| crystal | symmetry | case | method | remark | result |
|---|---|---|---|---|---|
| hexagonal ruthenium metal (Ru) | No. 194 | C on an interstitial site at the growth-type I1 stacking fault on (0001) | r²SCAN | not checked against measurements | E_seg at the most favorable fault site, negative for attraction to the fault -0.901 eV |
| cubic carborundum (SiC) | No. 216 | Al_C at the ESF on the (111) plane, in the q = -1 charge state | r²SCAN | not checked against measurements | dopant segregation energy at the site closest to the fault plane, taken from the side of the polar fault with the lower dopant energy, negative values meaning segregation is favored 0.159 eV; dopant segregation energy at the most favorable site near the fault, taken from the side of the polar fault with the lower dopant energy, negative values meaning segregation is favored -0.006 eV |